Simulation summary

## TiCuAl2 (space group Fm-3m)
r2SCAN results
volume: 14.6 Å3/atom

## HgZn4Se3Te2 (space group Imm2)
PET-OMat-S (machine-learned potential) results
bulk elastic modulus: 47 GPa

## La10PN (space group P2/m)
PBEsol results
mean distance between the La site and its first-shell neighbors: 3.592 Å

## Ca2AlTaO6 (space group R-3)
r2SCAN results
remark: without LO-TO splitting
maximum zone-center phonon frequency (no LO-TO splitting): 869 cm-1